Simulation summary

PET-OMat-S (machine-learned potential) run on CdSnO3 (cadmium tin oxide) [#155], bismuth replacing tin, on 1 of 6 sublattice sites finished: energy of substitution = 2.00 eV
DFT-LDA run on InP [Imm2], Se substituting for P, under -1.2% of biaxial strain in the (110) plane, 1 in 16 (remark: doubtful: it includes the strain energy of another functional's geometry) finished: energy of substitution = 0.34 eV